First-principles data

Within rev-vdW-DF2, PF<sub>3</sub> adsorbed on the Rh(111) surface precovered with 4.0 × 10^14 I atoms/cm² (lateral cell area: 1.01 nm²) (remark: this method missed its lab check on clean surfaces) is found to have an energy of adsorption (negative = exothermic) of -1.71 eV and a ΔΔE_ads vs. clean surface (positive = weaker binding) of 0.10 eV.
Within r2SCAN+rVV10, tBuOH adsorbed on α-cristobalite SiO2(101) with 2.4 OSiMe3 and 2.4 OH per nm² (adsorbed as the whole molecule, 0.61 per square nanometre) (remark: not checked against measurements; distant slab atoms move, so it may depend on the cell's size; one of several forms of this termination) is found to have an adsorption energy, defined as E(adsorbate/surface) − E(surface) − E(free adsorbate) of -0.68 eV.
adsorbed SiHCl<sub>3</sub> on Ir(111) was studied in rev-vdW-DF2 (remark: this method missed its lab check; some starts fell apart, so it may be short-lived), where its energy of adsorption (negative = exothermic) equals -0.46 eV and its formation energy (gas-phase references: HCl, SiH<sub>4</sub>, H<sub>2</sub>) equals -2.88 eV.
Within HSE06-D3//r2SCAN+rVV10, TaCl<sub>5</sub>/hydroxylated anatase TiO<sub>2</sub>(001), terminal OH density 4.7 nm⁻² (adsorbed as the whole molecule, 0.78 per square nanometre) (remark: not checked against measurements; the real surface's reconstruction is left out) is found to have an adsorption energy, defined as E(adsorbate/surface) − E(surface) − E(free adsorbate) of -1.76 eV.
Within r2SCAN+rVV10, trimethyl gallium adsorbed on the bare (111) facet of Cu<sub>2</sub>O (adsorbed as the whole molecule, 0.81 per square nanometre) (remark: not checked against measurements; partly dissociated, with a bond stretched by over 18%; at best metastable, as a reacted form is lower in r2SCAN+rVV10) is found to have an adsorption energy, defined as E(adsorbate/surface) − E(surface) − E(free adsorbate) of -1.82 eV.
Within rev-vdW-DF2, CoH(PF3)4 adsorbed on Co(0001) (remark: this method missed its lab check) is found to have an energy of adsorption (negative = exothermic) of -0.56 eV and an energy of formation from Co(s), HF(g), PH<sub>3</sub>(g) and H<sub>2</sub>(g) of -8.25 eV.
Within RPBE-D3//r2SCAN+rVV10, pyridine adsorbed on fluorinated monoclinic HfO2(-111), with 18.3 F per nm² (coverage 0.76 per nm², intact) (remark: not checked against measurements; the surface is metastable, as it has a lower form; a bond of the surface opens) is found to have an adsorption energy, defined as E(adsorbate/surface) − E(surface) − E(free adsorbate) of -1.06 eV.
AlMe3 adsorbed on 4H-SiC(000-1), with one H on each top C atom (adsorbed as the whole molecule, 1.02 per square nanometre) was studied in CCSD(T)-corrected RPA+rSE//r2SCAN+rVV10 (remark: not checked against measurements; the cluster correction is less sure than usual; counts from the monomer, though the vapour can be largely dimers), where its adsorption energy, defined as E(adsorbate/surface) − E(surface) − E(free adsorbate) equals -0.38 eV.
Ru(cymene)(chd) adsorbed on Ru(0001) precovered with 5.7 NH per nm² (1.59 nm² cell, chd: 1,3-cyclohexadiene, cymene: p-cymene) was studied in rev-vdW-DF2 (remark: this method missed its lab check on clean surfaces), where its energy of adsorption (negative = exothermic) equals -1.11 eV.
Within RPA@PBEsol//r2SCAN+rVV10, AlMe2Cl adsorbed on W(110), with half a layer of O in threefold hollows (2×1) (adsorbed as the whole molecule, 0.88 per square nanometre) (remark: not checked against measurements; counts from the monomer, though the vapour can be largely dimers; at best metastable, as a reacted form is lower in r2SCAN+rVV10) is found to have an adsorption energy, defined as E(adsorbate/surface) − E(surface) − E(free adsorbate) of -1.67 eV.
BHCl2 adsorbed on Mo(321) was studied in optB88-vdW//rev-vdW-DF2 (remark: the same calculation in rev-vdW-DF2 missed its lab check; some starts fell apart, so it may be short-lived), where its energy of adsorption (negative = exothermic) equals -2.40 eV and its formation energy (gas-phase references: HCl, BH<sub>3</sub>, H<sub>2</sub>) equals -4.19 eV.
Within r2SCAN+rVV10, TiCl<sub>4</sub> on the clean SrO-terminated tetragonal SrTiO<sub>3</sub>(001) surface (adsorbed as the whole molecule, 0.83 per square nanometre) (remark: not checked against measurements; the real surface's reconstruction is left out; a bond of the surface opens) is found to have an adsorption energy, defined as E(adsorbate/surface) − E(surface) − E(free adsorbate) of -4.50 eV.